When the reaction N-H* + Ru(EtCp)2 → N-Ru(EtCp)* + EtCpH (Ru(EtCp)2 = bis(ethylcyclopentadienyl)ruthenium) at a full inhibitor layer of octylphosphonic acid (bound by OctPO3H2 + NH2* → PC8H18O3* + NH3; 4.3 per nm²) on amorphous Si3N4 with 4.3 NH2 and 4.3 NH per nm² (1.16 nm² cell) is calculated with HSE06-D3(BJ)//r2SCAN+rVV10 (remark: not checked against measurements; from a constrained structure, not a true saddle; its edge-sharing tetrahedra may be unusually reactive; one patch of a glass that a learned potential made; other bonds change too; the slab has a lower form), the transition-state energy (relative to the separated reactants) is 8.03 eV, the activation barrier (from the adsorbed state) is 8.63 eV and the shift of the transition-state energy by the inhibitor (inhibited less uninhibited surface, each at its best site) is 6.35 eV. When the reaction Ge-H* + AsH3 → Ge-AsH2* + H2 on Ge(100)-(2×1), with one H on each dimer atom (1.28 nm² cell) is calculated with ωB97M-V//r2SCAN+rVV10 with a CCSD(T) cluster correction (remark: r2SCAN+rVV10 missed its lab check on barriers; a lower path may exist), the transition-state energy (relative to the separated reactants) is 2.01 eV. When MoCl5 adsorbed on a full inhibitor layer of aniline (bound by aniline → C6H6N* + ½ H2; 3.9 per nm²), less one molecule per cell, on bare Cu(100) (1.01 nm² cell, gas at 10 Pa) is calculated with transition-state theory on optB88-vdW//r2SCAN+rVV10 (remark: not checked against measurements; the inhibitors move aside, over an unknown barrier; with estimated vibrations), the log10 of the equilibrium fractional coverage by the intact molecule, ignoring reactions (400 °C) is 0.0. When tris(acetylacetonato)ruthenium adsorbed on a-Al$_{2}$O$_{3}$ (7.2 OH/nm²) (2.22 nm² of surface per supercell) is calculated with transition-state theory on optB88-vdW//r2SCAN+rVV10 (remark: not checked against measurements; a lower, reacted state exists; one patch of a glass that a learned potential made; the slab has a lower form), the Arrhenius activation energy of molecular desorption (250 °C) is 1.71 eV, the log10 of the rate constant of molecular desorption in s⁻¹ (150 °C) is 1.1, the log10 of the rate constant of molecular desorption in s⁻¹ (250 °C) is 5.1, the log10 of the rate constant of molecular desorption in s⁻¹ (350 °C) is 7.7 and the log10 of the rate constant of molecular desorption in s⁻¹ (450 °C) is 9.6. We ran transition-state theory on r2SCAN+rVV10 on the reaction Rh(acac)3 → C15H20O6Rh* + H* (by C-H scission; Rh(acac)3 = tris(acetylacetonato)rhodium) at a full inhibitor layer of aniline (bound by aniline → C6H6N* + ½ H2; 1.9 per nm²), less one molecule per cell, on bare (0001) face of ruthenium (in-plane cell area 1.57 nm², pressure of the gas 10 Pa) (remark: not checked against measurements; assumes that the H is carried off; with estimated vibrations) and found that its log10 of the net rate per site in s⁻¹, ignoring competing reactions (150 °C) is 4.1, its log10 of the net rate per site in s⁻¹, ignoring competing reactions (250 °C) is 4.1 and its log10 of the net rate per site in s⁻¹, ignoring competing reactions (350 °C) is 4.0. We ran r2SCAN+rVV10 on the reaction O-H* + MoO2Cl2 → O-MoO2Cl* + HCl at a full inhibitor layer of phenol (bound by phenol + OH* → C6H5O* + H2O; 4.1 per nm²), less one molecule per cell, on amorphous SiO2 with 4.1 OH per nm² (1.45 nm² cell) (remark: not checked against measurements; one patch of a glass that a learned potential made; the slab has a lower form) and found that its transition-state energy (relative to the separated reactants) is 0.94 eV, its activation barrier (from the adsorbed state) is 1.52 eV, its reaction energy (from the separated reactants to the adsorbed products) is 0.78 eV and its reaction energy (from the separated reactants to the separated products) is 0.34 eV. We ran r2SCAN+rVV10 on H2 adsorbed on non-crystalline Ta$_{2}$O$_{5}$ (OH coverage 4.7 nm⁻²) carrying the adduct of O-H* + Ru(cymene)(chd) → O-Ru(cymene)(chd·H)* (1.27 nm² of surface per supercell) (remark: one patch of a glass that a learned potential made; the slab has a lower form) and found that its shortest distance from the molecule's H to the surface's H is 2.12 Å and its net Bader charge of the adsorbed molecule is 0.00 e. When H2 adsorbed on amorphous HfO$_{2}$ surface of 6.7 OH/nm² carrying the O-MoO$_{2}$Br* product of the MoO$_{2}$Br$_{2}$ step O-H* + MoO$_{2}$Br$_{2}$ → O-MoO$_{2}$Br* + HBr (1.19 nm² of surface per supercell) is calculated with r2SCAN+rVV10 (remark: one patch of a glass that a learned potential made), the change in the cell's dipole moment on adsorption (positive if its positive end points outward) is 0.02 e Å, the zero-point correction to the adsorption energy is 0.06 eV and the harmonic entropy of adsorption (250 °C, 1 bar) is -78 J/(mol K). We ran r2SCAN+rVV10 on the reaction C4H9S* → C4H8 + SH* at a full inhibitor layer of butanethiol (bound by BuSH + OH* → C4H9S* + H2O; 5.5 per nm²) on OH-terminated wurtzite ZnO(0001) with a bridging hydroxyl density of 5.6 nm⁻² (1.44 nm² of surface per supercell) (remark: the polar slab has an unscreened field) and found that its H-S distance at the transition state (a bond that the reaction forms) is 1.98 Å, its S-C distance at the transition state (a bond that the reaction breaks) is 2.74 Å, its C-H distance at the transition state (a bond that the reaction breaks) is 1.28 Å, its lower bound on the transition state's imaginary frequency is 1186 cm-1 and its zero-point correction to the activation barrier is -0.21 eV. We ran rev-vdW-DF2//r2SCAN+rVV10 on the reaction B2H6 → B2H5* + H* (opening one of the surface's Si-Ge bonds) on Si$_{0.5}$Ge$_{0.5}$(100)(2×1) at 1 ML H coverage (one H on each dimer atom) (1.22 nm² of surface per supercell) (remark: not checked against measurements; one random arrangement of the alloy) and found that its reaction energy (from the separated reactants to the adsorbed products) is 0.05 eV. When the reaction MoO2Br2 → MoO2Br* + Br* on model Ru native oxide: disordered RuO$_{2}$ overlayer on Ru(0001), 3.8 OH per nm² (1.57 nm² of surface per supercell) is calculated with rev-vdW-DF2//r2SCAN+rVV10 (remark: r2SCAN+rVV10 missed its lab check on barriers; includes a change of the surface's moments; its electronic state is in doubt; one patch of a glass that a learned potential made; the adsorbed molecule has a nearly broken bond; the saddle may be that of another motion), the activation barrier (from the adsorbed state) is 0.96 eV. When MoCl5 adsorbed on a full inhibitor layer of phenylphosphonic acid (bound by PhPO3H2 → PC6H6O3* + ½ H2; 4.5 per nm²), less one molecule per cell, on bare TiN(100) (1.78 nm² cell) is calculated with r2SCAN+rVV10 (remark: not checked against measurements; the adsorbed precursor is ionized, so this holds only at about one per cell), the molecular adsorption energy (negative if bound) is -2.16 eV. We ran transition-state theory on r2SCAN+rVV10 (no better than guessing on published processes) on the initial uptake of bis(cyclopentadienyl)dimethylhafnium with no inhibitor on adsorbate-free Cu(111) against model SiOCH (methylated a-SiO$_{2}$, 2.8 Si-bound CH$_{3}$ and 1.4 OH per square nanometre) (under 10 Pa of precursor) (remark: this method missed its lab check on sticking probabilities; first steps on ideal surfaces, not a film's selectivity; one patch of a glass that a learned potential made; the limits are for a further step that takes 1 s or no time; the slab may have a lower form; this approach missed its lab check on selectivity; uptake on Cu(111) may be too high) and found that its lower limit of log10 of the uptake rate on Cu(111) over that on SiOCH (150 °C) is -2.8, its lower limit of log10 of the uptake rate on Cu(111) over that on SiOCH (250 °C) is -1.9, its lower limit of log10 of the uptake rate on Cu(111) over that on SiOCH (350 °C) is -1.2, its upper limit of log10 of the uptake rate on Cu(111) over that on SiOCH (150 °C) is 1.1, its upper limit of log10 of the uptake rate on Cu(111) over that on SiOCH (250 °C) is 1.1 and its upper limit of log10 of the uptake rate on Cu(111) over that on SiOCH (350 °C) is 1.1. When H2 adsorbed on OH-terminated amorphous TiO$_{2}$ (4.1 OH per nm²) carrying O-Ru(C$_{5}$H$_{5}$)* formed via O-H* + RuCp2 → O-Ru(C$_{5}$H$_{5}$)* + CpH (1.46 nm² of surface per supercell) is calculated with transition-state theory on r2SCAN+rVV10 (remark: not checked against measurements; includes a rearrangement of the surface; one patch of a glass that a learned potential made), the Arrhenius activation energy of molecular desorption (250 °C) is 0.30 eV, the log10 of the prefactor of molecular desorption in s⁻¹ (250 °C) is 15.4, the log10 of the rate constant of molecular desorption in s⁻¹ (150 °C) is 11.9, the log10 of the rate constant of molecular desorption in s⁻¹ (250 °C) is 12.5 and the log10 of the rate constant of molecular desorption in s⁻¹ (350 °C) is 13.0. We ran RPBE//r2SCAN+rVV10 on HfCl4 adsorbed on bare tetragonal W$_{2}$N(001) (β-Mo$_{2}$N structure type) (1.46 nm² of surface per supercell) (remark: not checked against measurements; its electronic state is in doubt; the slab has a lower form) and found that its molecular adsorption energy (negative if bound) is -2.04 eV. When the reaction MoCl5 → MoCl4* + Cl* at a full inhibitor layer of butanal (bound by butanal → C4H7O* + ½ H2; 6.1 per nm²) on bare Co(0001) (1.47 nm² cell, gas at 10 Pa) is calculated with transition-state theory on r2SCAN+rVV10 (remark: not checked against measurements; a product has no bond to the surface, and might desorb; an unconfirmed saddle; the inhibitors move aside, over an unknown barrier; with estimated vibrations), the log10 of the reverse rate constant in s⁻¹ (400 °C) is 0.0. When the reaction MoO2Cl2 → MoOCl2* + O* at a full inhibitor layer of aniline (bound by aniline → C6H6N* + H*; 2.7 per nm²) on bare NiSi(010) surface, indexed in Pnma with b as the shortest axis (in-plane cell area 1.13 nm², pressure of the gas 10 Pa) is calculated with transition-state theory on rev-vdW-DF2//r2SCAN+rVV10 (remark: not checked against measurements; the product can fall back, so it assumes a further step that takes 1 s; the slab has a lower form; with estimated vibrations), the log10 of the net rate per site in s⁻¹, ignoring competing reactions (250 °C) is -7.1, the log10 of the net rate per site in s⁻¹, ignoring competing reactions (400 °C) is -5.5 and the log10 of the net rate per site in s⁻¹, ignoring competing reactions (550 °C) is -4.6. We ran transition-state theory on rev-vdW-DF2//r2SCAN+rVV10 on MoCl5 adsorbed on a full inhibitor layer of benzoic acid (bound by PhCOOH → C7H5O2* + ½ H2; 2.0 per nm²) on bare (110) face of molybdenum (in-plane cell area 1.54 nm², pressure of the gas 10 Pa) (remark: not checked against measurements; with estimated vibrations) and found that its log10 of the equilibrium fractional coverage by the intact molecule, ignoring reactions (400 °C) is -0.5. We ran transition-state theory on ωB97M-V//r2SCAN+rVV10 on the reaction C5H13O3Si* + H2O → C5H14O3Si + OH* at a full inhibitor layer of trimethoxy(propyl)silane (bound by Si(nPr)(OMe)3 + H* → SiC5H13O2* + CH4O; 2.0 per nm²) on amorphous WO$_{3}$ with 4.1 × 10¹⁴ OH/cm² (model of W native oxide) (in-plane cell area 1.46 nm², pressure of the gas 10 Pa) (remark: r2SCAN+rVV10 missed its lab check on layers' densities and losses; a higher saddle may lie on the way; one patch of a glass that a learned potential made; with estimated vibrations) and found that its log10 of the net rate per site in s⁻¹, ignoring competing reactions (150 °C) is -15.1, its log10 of the net rate per site in s⁻¹, ignoring competing reactions (250 °C) is -12.2, its log10 of the net rate per site in s⁻¹, ignoring competing reactions (350 °C) is -10.2 and its log10 of the net rate per site in s⁻¹, ignoring competing reactions (450 °C) is -8.7. When HfCl4 adsorbed on a full inhibitor layer of (tert-butyl)(dimethylamino)dimethylsilane (bound by SiMe2(tBu)(NMe2) → SiC8H20N* + ½ H2; 2.0 per nm²), less one molecule per cell, on bare W(110) (1.48 nm² cell, gas at 10 Pa) is calculated with transition-state theory on rev-vdW-DF2//r2SCAN+rVV10 (remark: not checked against measurements; with estimated vibrations), the log10 of the equilibrium fractional coverage by the intact molecule, ignoring reactions (250 °C) is 0.0. We ran transition-state theory on r2SCAN+rVV10 on the reaction Ru(EtCp)2 → C14H17Ru* + H* (by C-H scission; Ru(EtCp)2 = bis(ethylcyclopentadienyl)ruthenium) at a full inhibitor layer of butanethiol (bound by BuSH + OH* → C4H9S* + H2O; 4.1 per nm²) on a-MoO$_{3}$ surface (4.1 OH nm⁻²) representing the native oxide of molybdenum (in-plane cell area 1.46 nm², pressure of the gas 10 Pa) (remark: not checked against measurements; a higher saddle may lie on the way; a surface atom is drawn up, over an unknown barrier; from a constrained structure, not a true saddle; its electronic state is in doubt; one patch of a glass that a learned potential made; the product can fall back, so it assumes a further step that takes 1 s; with estimated vibrations) and found that its log10 of the net rate per site in s⁻¹, ignoring competing reactions (150 °C) is -21.3, its log10 of the net rate per site in s⁻¹, ignoring competing reactions (250 °C) is -19.9 and its log10 of the net rate per site in s⁻¹, ignoring competing reactions (350 °C) is -18.9. We ran transition-state theory on optB88-vdW//r2SCAN+rVV10 on the reaction C4H12NSi* + H2 → C4H13NSi + H* at a full inhibitor layer of bis(dimethylamino)dimethylsilane (bound by SiMe2(NMe2)2 + H* → SiC4H12N* + C2H7N; 2.8 per nm²) on wurtzite CoO(0001) with 5.7 bridging OH per nm² (a model of native cobalt oxide) (in-plane cell area 1.40 nm², pressure of the gas 10 Pa) (remark: r2SCAN+rVV10 missed its lab check on layers' densities and losses; a higher saddle may lie on the way; this method nearly closes the oxide's gap; with estimated vibrations) and found that its log10 of the rate constant of the reaction from the adsorbed state in s⁻¹ (250 °C) is -12.5. We ran r2SCAN+rVV10 on H2 adsorbed on Cu$_{2}$O(100), 5.6 bridging OH per nm², as native-oxide model for Cu, with O-MoF$_{5}$* from MoF$_{6}$ + O-H* → O-MoF$_{5}$* + HF (1.43 nm² of surface per supercell) (remark: the precursor's own reaction is doubtful) and found that its change in the cell's dipole moment on adsorption (positive if its positive end points outward) is -0.03 e Å, its zero-point correction to the adsorption energy is 0.05 eV and its harmonic entropy of adsorption (250 °C, 1 bar) is -68 J/(mol K). We ran rev-vdW-DF2//r2SCAN+rVV10 on the reaction Si-H* + RuO4 → Si-(RuO4·H)* on hydrogen-terminated silicon (110) surface with one H atom on each topmost Si (1.25 nm² of surface per supercell) (remark: r2SCAN+rVV10 missed its lab check on barriers; a lower path may exist; a lower, reacted state exists; an electron probably moves on adsorption) and found that its activation barrier (from the adsorbed state) is 0.11 eV.